## monoclinic Al2TaNbO8 (Cm, no. 8)
HSE06@PBE results
computed largest eigenvalue gap in the neighborhood of the Fermi level: 5.657 eV
computed energy of the lowest unoccupied state relative to the highest occupied state: 5.657 eV

## monoclinic PtNi2Cu3(010) slab (Cm, no. 8), 7.8 Å film
PBEsol results
average DOS within approximately ±0.2 eV of the Fermi level: 1.046 states/eV per atom
near-E_F spin polarization: -51.18 %
highest spin moment of any atom: 0.661 Bohr magnetons

## orthorhombic BaHOBr (Pnma, no. 62)
HSE06 results
computed largest eigenvalue gap in the neighborhood of the Fermi level: 5.687 eV
computed energy of the lowest unoccupied state relative to the highest occupied state: 5.687 eV

## orthorhombic Sr5Tl3 (Fmmm, no. 69)
r²SCAN results
average DOS within approximately ±0.4 eV of the Fermi level: 1.018 states/eV per atom

## Ga3Al3Sb2PAs3 (Cm)
vdW-DF2 results
cell volume per atom: 26.9 A^3/atom

## tetragonal MnCu4S5(100) slab (I-4, no. 82), 16.2 Å film
MACE-MPA-0 (machine-learned potential) results
surface energy γ: 0.39 J m-2

## monoclinic InGa2Al2Sb5 (Cm, no. 8)
PET-OMAD-S (machine-learned potential) results
remark: without LO-TO splitting
highest-frequency Γ mode without LO–TO splitting: 310 1/cm

## Hf4Zr3C2N5 (I4mm), O substituting for C (next to 6 Hf), 25% O
r2SCAN+D3(BJ)-ATM results
average DOS within approximately ±0.4 eV of the Fermi level: 0.288 states/eV per atom

## hexagonal Ca3As2P (P-62m, no. 189), neutral phosphorus-site vacancy, 36-atom cell
r²SCAN results
maximum host-atom displacement: 0.212 Å

## tetragonal Sc4Ge2O(100) slab (I4/mmm, no. 139), 10.3 Å film
HSE06 results
computed band gap E_g: 0.00 eV

## In2Al2Te5S (Cm)
rVV10 results
remark: doubtful
effective mass of electrons: 0.13 m₀

## trigonal Ba3Sr2In4 (P-3m1, no. 164), potassium incorporated on the strontium sublattice, 1 in 8
r2SCAN+SOC results
remark: doubtful: it includes the strain energy of another functional's geometry
energy of substitution: 0.90 eV

## hexagonal Ta2CN(11-20) slab (P-6m2, no. 187), 6.0 Å film
r²SCAN results
work function Φ: 4.53 eV

## Nb2NiPtSi4 (P-4m2)
PBEsol results
cell volume per atom: 14.3 A^3/atom

## TaRhNi4 (F-43m)
rev-vdW-DF2 results
cell volume per atom: 12.0 A^3/atom

## orthorhombic MgSbAs (Cmc21, no. 36)
PET-OMAD-S (machine-learned potential) results
E_form: -0.22 eV per atom

## LaRhGe (I41md), (100) surface, 8.7 Å film
PBEsol results
surface energy γ: 1.22 J m-2

## monoclinic AgPd2AuO4 (P2/m, no. 10)
HSE06 results
computed largest eigenvalue gap in the neighborhood of the Fermi level: 0.743 eV
computed energy of the lowest unoccupied state relative to the highest occupied state: 0.743 eV

## face-centered cubic zirconium
HISS results
average DOS within approximately ±0.4 eV of the Fermi level: 1.143 states/eV per atom

## FrNa2SbS4 (I-42m)
PBEsol results
elastic constant C13: 12.79 GPa
elastic constant C33: 24.92 GPa
elastic constant C44: 6.38 GPa
VRH Poisson's ratio: 0.320
isotropic aggregate V_P: 3.030 km/s
S-wave velocity of the polycrystalline material: 1.560 km/s

## orthorhombic Bi2Fe4O9 (Pbam, no. 55), nitrogen incorporated on the oxygen sublattice (site 3 of 4), 1 in 18
PBEsol results
remark: not the ground state; doubtful: the moment doesn't fit the electron count, so bands are partly filled on this k-mesh
average DOS within approximately ±0.4 eV of the Fermi level: 0.536 states/eV per atom
near-E_F spin polarization: -29.08 %
total magnetization of the cell: 14.75 Bohr magnetons
highest spin moment of any atom: 3.336 Bohr magnetons

## CsNaTe (P4/nmm), (100) surface, 13.1 Å film
HISS results
valence band maximum below the vacuum level: 4.40 eV

## monoclinic Sc2FeC2(010) slab (C2/m, no. 12), 9.2 Å film
PBEsol results
magnetic moment: 0.19 Bohr magnetons per atom

## tetragonal La4YSn3(101) slab (I4/mcm, no. 140), 11.1 Å film
r²SCAN results
computed band gap E_g: 0.00 eV